Calculated properties

Calculations on MnFe2Ni3 (Amm2) with BEEF-vdW (remark: doubtful: it includes the strain energy of another functional's geometry) yield an E_form of 0.03 eV/atom.

Calculations on the (110) surface of Ir4Ni5 (I4/mmm) (16.5 Å film) with hybrid DFT (HSE06) yield a density of electronic states g(E) within roughly 0.2 eV on either side of the Fermi level of 0.949 states/eV per atom.